DFT results

PET-OMat-S (machine-learned potential) gives tetragonal Ni5MgAs [P4/mmm, No. 123] an elastic constant C44 of 73.89 GPa, a Poisson's ratio (Hill average) of 0.333, a longitudinal speed of sound in a polycrystal of 5.354 km/s, a transverse speed of sound in a polycrystal of 2.677 km/s and an elastic Debye temperature of 383.8 K.
PET-OMat-S (machine-learned potential) predicts that tetragonal PbHgSe2 [P4/mmm, No. 123] has an elastic constant C44 of 13.23 GPa, a Poisson's ratio (Hill average) of 0.315, a longitudinal speed of sound in a polycrystal of 2.929 km/s, a transverse speed of sound in a polycrystal of 1.522 km/s and an elastic Debye temperature of 168.3 K.
SevenNet-0 (machine-learned potential) predicts that tetragonal Ti5ZnGa2 [I4/mmm, No. 139] has an elastic constant C44 of 29.30 GPa, a Poisson's ratio (Hill average) of 0.417, a longitudinal speed of sound in a polycrystal of 5.019 km/s, a transverse speed of sound in a polycrystal of 1.892 km/s and an elastic Debye temperature of 252.9 K.
HISS gives tetragonal Mn2AlPt [P4/mmm, No. 123] (remark: not the ground state) an elastic constant C44 of 86.30 GPa and a largest spin moment on one atom of 4.266 μB.
MACE-MPA-0+D3(BJ) (machine-learned potential) predicts that BaHfSb2O8 [P-3m1] has an elastic constant C44 of 11.04 GPa, a Poisson's ratio (Hill average) of 0.376, a longitudinal speed of sound in a polycrystal of 4.079 km/s, a transverse speed of sound in a polycrystal of 1.817 km/s and an elastic Debye temperature of 233.2 K.
SevenNet-0 (machine-learned potential) gives tetragonal ZnY2SnN4 [I-42m, No. 121] an elastic constant C44 of 46.20 GPa, a Poisson's ratio (Hill average) of 0.358, a longitudinal speed of sound in a polycrystal of 5.431 km/s, a transverse speed of sound in a polycrystal of 2.556 km/s and an elastic Debye temperature of 337.2 K.
MACE-MPA-0 (machine-learned potential) gives tetragonal La3Fe2O7 [I4/mmm, No. 139] an elastic constant C44 of 51.68 GPa, a Poisson's ratio (Hill average) of 0.319, a longitudinal speed of sound in a polycrystal of 5.637 km/s, a transverse speed of sound in a polycrystal of 2.905 km/s and an elastic Debye temperature of 408.7 K.
SevenNet-0 (machine-learned potential) gives Co3CuNi4 [P4/mmm] an elastic constant C44 of 78.67 GPa, a Poisson's ratio (Hill average) of 0.366, a longitudinal speed of sound in a polycrystal of 5.526 km/s, a transverse speed of sound in a polycrystal of 2.538 km/s and an elastic Debye temperature of 380.9 K.
PET-OMAD-S (machine-learned potential) gives AlB2P2Sb [P3m1] an elastic constant C44 of 56.33 GPa, a Poisson's ratio (Hill average) of 0.255, a Vickers hardness (empirical estimate) of 9.279 GPa, a longitudinal speed of sound in a polycrystal of 6.930 km/s, a transverse speed of sound in a polycrystal of 3.972 km/s and an elastic Debye temperature of 515.9 K.
r²SCAN predicts that Sc2Ir4SnGe [P4/nmm] has an elastic constant C44 of 92.89 GPa, a Poisson's ratio (Hill average) of 0.308, a longitudinal speed of sound in a polycrystal of 4.876 km/s, a transverse speed of sound in a polycrystal of 2.569 km/s and an elastic Debye temperature of 340.6 K.
PBEsol predicts that tetragonal CaZnSb2 [I4/mmm, No. 139] has an elastic constant C44 of 19.83 GPa, a Poisson's ratio (Hill average) of 0.261, a longitudinal speed of sound in a polycrystal of 3.676 km/s, a transverse speed of sound in a polycrystal of 2.092 km/s and an elastic Debye temperature of 238.2 K.
PET-OMat-S (machine-learned potential) gives hexagonal VCo6Ge6 [P6/mmm, No. 191] an elastic constant C44 of 86.39 GPa, a Poisson's ratio (Hill average) of 0.267, a longitudinal speed of sound in a polycrystal of 5.959 km/s, a transverse speed of sound in a polycrystal of 3.361 km/s and an elastic Debye temperature of 474.6 K.